Simulation summary

Q: What does DFT-LDA give for BaSn₂Te₃ (barium tin telluride) (P3̄m1) (P3̄m1 ordering, 17% unlike pairs) (remark: doubtful: it includes the strain energy of another functional's geometry)?
A: The energy relative to the P3̄m1 ordering with 33% unlike pairs is -12.59 meV/atom.

Q: What does r2SCAN meta-GGA give for Sn₃SeTe₂ (P3̄m1) (P3̄m1 ordering, 17% unlike pairs)?
A: The energy relative to the P3̄m1 ordering with 33% unlike pairs is 0.559 meV/atom.

Task: estimate the LDA (VWN) result for Ba₃OS₂ (P3̄m1) (P3m1 ordering, 33% unlike pairs) (remark: doubtful: it includes the strain energy of another functional's geometry).
Answer: energy relative to the P3̄m1 ordering with 33% unlike pairs 0.009 meV/atom

Q: What does HSE06 hybrid DFT give for Pb₃S₂Te (P3̄m1) (P3m1 ordering, 17% unlike pairs)?
A: The energy relative to the P3̄m1 ordering with 33% unlike pairs is 0.663 meV/atom.

Q: What does DFT-LDA give for Y₃As₂Bi (P3̄m1) (P3m1 ordering, 33% unlike pairs) (remark: doubtful: it includes the strain energy of another functional's geometry)?
A: The energy relative to the P3̄m1 ordering with 33% unlike pairs is -0.025 meV/atom.

Q: What does DFT-LDA give for In₃AsSb₂ (P3̄m1) (P3m1 ordering, 17% unlike pairs) (remark: doubtful: it includes the strain energy of another functional's geometry)?
A: The energy relative to the P3̄m1 ordering with 33% unlike pairs is 0.708 meV/atom.

Task: estimate the HSE06 hybrid DFT result for Sr₂MgTe₃ (strontium magnesium telluride) (P3̄m1) (P3m1 ordering, 33% unlike pairs).
Answer: energy relative to the P3̄m1 ordering with 33% unlike pairs 0.000 meV/atom